Calculated properties

We ran GGA-PBEsol on LaIn6 (space group P4/nbm) and found that its volume is 26.4 Å³ per atom.